| compound | system | theory | remark | kinetic energy of the scattered Ar [eV] | energy ratio E1/E0 of the scattered Ar projectile [%] |
|---|---|---|---|---|---|
| bare MgO(100) surface | one impact of a neutral 35 eV Ar atom, incident along the normal, on a line that passes 1.09 Å from O at the top and 1.11 Å from Mg at the top, slab at 0 K | r2SCAN molecular dynamics | not checked against measurements; the total energy wasn't well conserved; one trajectory, not a mean | 7.25 | 20.7 |
| graphite cut parallel to the (0001) plane | one impact of a neutral 14 eV Ar atom, incident at 60° from the normal, on a line that passes 1.79 Å from C at the top and 1.37 Å from C at the top, slab at 0 K | PBEsol molecular dynamics | not checked against measurements; one trajectory, not a mean | 9.62 | 68.7 |
| fluorinated monoclinic HfO2(-111) surface with 18.3 F atoms per nm² | one impact of a neutral 25 eV Ar atom, incident along the normal, aimed at a point 0.1 Å from the highest atom, which is F, on a line that passes 0.08 Å from F 1.8 Å above the top and 0.69 Å from Hf at the top, slab at 0 K | RPBE molecular dynamics | not checked against measurements; the slab relaxed to another structure in this functional; one trajectory, not a mean | 0.58 | 2.3 |
| NH2- and NH-terminated a-Si3N4 (rearranged structure) | one impact of a neutral 25 eV Ar atom, incident along the normal, aimed at a point 0.1 Å from the highest Si atom, on a line that passes 0.60 Å from H 0.7 Å above the top and 0.66 Å from N at the top, slab at 0 K | r2SCAN molecular dynamics | not checked against measurements; the total energy wasn't well conserved; one trajectory, not a mean; a learned potential made the glass | 1.71 | 6.8 |